Calculated properties

solid C3H6AsN (SMILES C[As](C)C#N), molecular crystal, space group P-1, 2 formula units per primitive cell by r2SCAN+rVV10//rev-vdW-DF2 (remark: the same calculation in rev-vdW-DF2 missed its lab check on differences between like compounds; melting and decomposition are ignored; the crystal's vibrations may need more k-points) -> base-10 logarithm of the vapor pressure in Pa at -25 °C -0.2, base-10 logarithm of the vapor pressure in Pa at 25 °C 2.3, base-10 logarithm of the vapor pressure in Pa at 75 °C 4.0, sublimation temperature at 1 Torr vapor pressure 295 K
p(2×2) buckled-dimer model of the bare Si0.5Ge0.5(100) surface, one impact of a neutral 50 eV Ar atom, incident at 30° from the normal, on a line that passes 1.60 Å from Ge 1.5 Å below the top and 0.75 Å from Ge 2.9 Å below the top, slab at 0 K by r2SCAN molecular dynamics (remark: one trajectory, not a mean) -> residual kinetic energy of the retained atoms when the run ends at 517 fs 4.02 eV, potential-energy increase ΔEp in the final frame, at 517 fs 7.60 eV, time-integrated power lost through damping to the surrounding solid at the end of the 517 fs trajectory 22.86 eV